Simulation summary

bare W(110) surface, tetrakis(ethylmethylamido)hafnium adsorbed on a full inhibitor layer of 3-hexyne (bound by hexyne → C6H9* + ½ H2; 3.4 per nm²), less one molecule per cell,, 1.48 nm² surface unit cell by transition-state theory on optB88-vdW//r2SCAN+rVV10 (remark: not checked against measurements; with estimated vibrations) → activation energy of non-dissociative desorption at 250 °C (Arrhenius) 1.12 eV, lg(k_des/s⁻¹), molecular desorption, T = 150 °C 7.1, lg(k_des/s⁻¹), molecular desorption, T = 250 °C 9.7, lg(k_des/s⁻¹), molecular desorption, T = 350 °C 11.4
non-crystalline SiO₂ with 4.1 surface OH groups per square nanometer, MoO2Cl2 adsorbed on a full inhibitor layer of 1,2,4-triazole (bound by triazole + OH* → C2H2N3* + H2O; 3.4 per nm²), 1.45 nm² surface unit cell by transition-state theory on rev-vdW-DF2//r2SCAN+rVV10 (remark: not checked against measurements; one patch of a glass that a learned potential made; the slab has a lower form; with estimated vibrations) → activation energy of non-dissociative desorption at 400 °C (Arrhenius) 0.81 eV, lg(k_des/s⁻¹), molecular desorption, T = 250 °C 9.4, lg(k_des/s⁻¹), molecular desorption, T = 400 °C 11.2, lg(k_des/s⁻¹), molecular desorption, T = 550 °C 12.3
non-crystalline Al₂O₃ with 7.2 surface OH groups per square nanometer, Si2H6 adsorbed, 1.11 nm² surface unit cell by transition-state theory on r2SCAN+rVV10 (remark: not checked against measurements; includes a surface proton's move; one patch of a glass that a learned potential made; the slab has a lower form) → activation energy of non-dissociative desorption at 250 °C (Arrhenius) 0.54 eV, log10 of the attempt frequency for molecular desorption in s⁻¹ at 250 °C 16.0, lg(k_des/s⁻¹), molecular desorption, T = 150 °C 9.6, lg(k_des/s⁻¹), molecular desorption, T = 250 °C 10.8, lg(k_des/s⁻¹), molecular desorption, T = 350 °C 11.6, lg(k_des/s⁻¹), molecular desorption, T = 450 °C 12.2
non-crystalline HfO₂ with 6.7 surface OH groups per square nanometer, butanoic acid adsorbed, 1.19 nm² surface unit cell by transition-state theory on r2SCAN+rVV10 (remark: not checked against measurements; one patch of a glass that a learned potential made) → activation energy of non-dissociative desorption at 250 °C (Arrhenius) 1.52 eV, log10 of the attempt frequency for molecular desorption in s⁻¹ at 250 °C 18.4, lg(k_des/s⁻¹), molecular desorption, T = 150 °C 0.3, lg(k_des/s⁻¹), molecular desorption, T = 250 °C 3.8, lg(k_des/s⁻¹), molecular desorption, T = 350 °C 6.1, lg(k_des/s⁻¹), molecular desorption, T = 450 °C 7.8